TlGdSeS (R3m) by r2SCAN+rVV10 => size of the spin moment per gadolinium atom with spin-orbit interaction included 6.94 Bohr magnetons
orthorhombic cesium silver vanadium selenide Cs₂AgVSe₄ (Fddd) by r2SCAN+rVV10 shifted to the HSE06 gap => refractive index in the long-wavelength limit 2.32, ion-clamped dielectric constant 5.37, real refractive index (589 nm) 2.70, optical birefringence (λ → ∞) 0.137, birefringence (λ = 589 nm) 0.180, direct absorption edge (α = 1 μm⁻¹) 2.25 eV
K2TiPoS2 (Cmcm) by r2SCAN+rVV10 => electron effective mass 0.90 mₑ
hexagonal titanium nickel carbide TiNiC (P6̄2m) by r²SCAN => nearest-neighbour bond length d(Ni–C) 2.12 Å, nearest-neighbour bond length d(Ti–C) 2.28 Å